Simulation summary

Q: What does r2SCAN+U give for orthorhombic RbCeF4 in #62?
A: The cerium site moment is 0.94 μ_B.

Q: What does r2SCAN meta-GGA give for orthorhombic LiAcSiO4 in #62?
A: The occupation n_2p per O atom is 5.0 and the O 2p-band center vs. VBM (occupied states) is -1.88 eV.

Task: estimate the r2SCAN meta-GGA result for cubic Li2PtGa in #216.
Answer: shear elastic modulus 35.8 GPa, modulus of elasticity 95.0 GPa, ν 0.33, mass density 8.51 g/cm3, B 92.3 GPa and elastic anisotropy (universal index) 3.5

Task: estimate the r2SCAN meta-GGA result for orthorhombic Ti2PdZn3 in #69.
Answer: C44 77.6 GPa, C55 22.8 GPa and C66 31.1 GPa

Q: What does r2SCAN meta-GGA give for monoclinic LaPt2Ge2 in #14?
A: The E_form is -1.04 eV atom⁻¹.

Q: What does r2SCAN meta-GGA give for YRuF6 in R-3?
A: The EFG tensor eigenvalue V_zz for Y is -1.12 ×10²¹ V/m², the Y quadrupolar asymmetry parameter η_Q is 0.00, the EFG tensor eigenvalue V_zz for Ru is 20.7 ×10²¹ V/m², the Ru quadrupolar asymmetry parameter η_Q is 0.00, the size of the Ru NMR quadrupolar coupling C_Q is 231 MHz and the highest pure quadrupole resonance frequency of ruthenium is 69.2 MHz.

Q: What does r2SCAN meta-GGA give for EuZrF7 in P21?
A: The energy above the hull (EAH) is 23 meV per atom, the E_coh per atom is 5.56 eV atom⁻¹ and the mass density is 4.31 g/cm3.

Task: estimate the r2SCAN meta-GGA result for Sn-119 Moessbauer spectrometry of monoclinic Y2Sc3Sn4 in #14.
Answer: mean IS (vs. CaSnO3 or SnO2) 1.82 mm/s